First-principles data

GGA-PBEsol predicts that the neutral palladium self-interstitial (Pd_i) in PdRb2Se2 (Immm) (35-atom simulation cell) has a theoretical maximum gap around the Fermi energy of 0.540 eV and a theoretical ε(lowest unoccupied) − ε(highest occupied) of 0.540 eV. GGA-PBEsol predicts that the (110) surface of RuFeAl2 (Fm-3m) (4.1 Å film) has a magnetic moment of 0.70 μB per atom. r²SCAN+SOC predicts that Ba2SnTe3 (C2/c) (remark: doubtful: it includes the strain energy of another functional's geometry) has a heat of formation of -1.45 eV/atom. PBEsol+DMFT gives the (110) surface of HfMnIrRh (F-43m) (6.6 Å film) a largest persistent d-electron local moment in the paramagnet of 4.075 μ_B and a maximum equal-time d-shell moment of 4.160 μ_B.